DFT results

MgZnO2 [No. 12], N_O (next to 3 Mg and 3 Zn), 1 in 16 by GGA-PBEsol => ΔE_sub 4.98 eV
PbMnI4 [No. 166], Cl_I (next to 3 Mn), 1 in 16 by PBE+D3(BJ) => ΔE_sub -0.38 eV
Nb2W2MoS10, Sb substituting for S (site 4 of 5) in a sheet, 1 in 20 by LDA (remark: doubtful: it includes the strain energy of another functional's geometry) => ΔE_sub 2.72 eV
CsRbCl2 [No. 123], Se_Cl, 1 in 16 by PW91 (remark: doubtful: it includes the strain energy of another functional's geometry) => ΔE_sub 3.44 eV
Bi2TeI [R-3m], P substituting for Te, 1 in 8 by PBE+D3(BJ) => ΔE_sub 0.79 eV
thenardite (Na2SO4) [No. 70], N_O, 1 in 16 by GGA-PBEsol => ΔE_sub 5.00 eV
Na4HgP2 [R-3m], Se substituting for P, 1 in 8 by WC (remark: doubtful: it includes the strain energy of another functional's geometry) => ΔE_sub -0.66 eV
Hf2TiVO8 [No. 6], Cl_O (site 3 of 8), 1 in 16 by GGA-PBEsol => ΔE_sub 2.54 eV
Ge2Si [No. 31], Sn_Ge (next to 3 Ge and 1 Si), 1 in 16 by LDA (remark: doubtful) => ΔE_sub 0.33 eV
Ba2PdO3 [No. 71], P_O (next to 1 Pd), 1 in 15 by LDA (remark: doubtful: it includes the strain energy of another functional's geometry) => ΔE_sub 5.46 eV
Ba3W2O9 [No. 167], Sr_Ba, 1 in 6 by GGA-PBE (remark: doubtful: it includes the strain energy of another functional's geometry) => ΔE_sub 0.29 eV
AgCuIn2Te4 [No. 82], Cd_In (site 1 of 2), 1 in 8 by GGA-PBEsol (remark: doubtful: it includes the strain energy of another functional's geometry) => ΔE_sub 0.31 eV
β-Si3N4 [P63/m], C substituting for N (site 1 of 2), 1 in 16 by GGA-PBEsol (remark: doubtful: it includes the strain energy of another functional's geometry) => ΔE_sub 3.80 eV
TaMoCN [No. 160], B_C, 1 in 7 by PET-MAD-S 1.6 (machine-learned potential) => ΔE_sub -0.55 eV
Ge3Si3N8 [No. 174], In_Si, 1 in 6 by SevenNet-l3i5+D3(BJ) (machine-learned potential) => ΔE_sub 5.40 eV
wurtzite InP, Ge_In, 1 in 18 by PBE+D3(BJ) (remark: doubtful: it includes the strain energy of another functional's geometry) => ΔE_sub 0.98 eV